Simulation summary

B2 IrAl [Pm3̄m] / DFT (PBEsol) / mean atomic volume: 13.4 A^3/atom
triclinic C₁₀H₆O₂ [P1̄] / HSE06+D3 (remark: doubtful) / mh* (harmonic average over directions): 1.804 m0
trigonal Ru₃Co₄Sn₂ [P3̄m1], on the lattice of Fe3Co4Sn2 / HSE06 hybrid DFT (remark: doubtful: this method may have relaxed the cell to another structure than the given one) / N(E) within ~0.2 eV of EF: 0.385 states/eV per atom / spin polarisation near the Fermi level: -40.73 % / max. atomic spin moment ms: 2.238 Bohr magnetons
rhombohedral CaTlInPbBr₆ [R3] / r2SCAN meta-GGA / formation energy from the elements: -1.46 eV atom⁻¹
tetragonal SrMnSb₂ [P4/nmm], +1.5% biaxial strain in the (001) plane / SCAN+rVV10 / calculated E_gap: 0.00 eV
tetragonal Ba₄SbTe₂F [I4/mmm] / HSE06 hybrid DFT / calculated E_gap: 1.09 eV
rhombohedral LiTiPb₂O₆ [R3], -1.5% uniaxial strain along [1-100] / SevenNet-0 (machine-learned potential) / elastic strain energy: 1.131 meV/atom / σ (uniaxial, tension positive): -1.834 GPa
cubic Pt₇Al [Fm3̄m], +3% uniaxial strain along [111], other dimensions held / DFT (PBEsol) / elastic strain energy: 14.77 meV/atom / σ (uniaxial, tension positive): 10.19 GPa
tetragonal Ni₂AuZn [P4/mmm] / DFT (PBEsol) / N(E) within ~0.2 eV of EF: 0.964 states/eV per atom / ⟨vF⟩: 2.687 10⁵ m/s / spin polarisation near the Fermi level: -41.29 % / max. atomic spin moment ms: 0.240 Bohr magnetons
Sr2Cu2MgO2Se2 [I4/mmm], at 16 GPa / DFT (PBEsol) / calculated E_gap: 1.75 eV
monoclinic Co₃Au₃Ag₂ [Pm], on the lattice of Co3Au3In2 / HSE06 hybrid DFT / calculated E_gap: 0.00 eV
MgBe3Se4 [P-43m] / r2SCAN meta-GGA / mh* (harmonic average over directions): 0.457 m0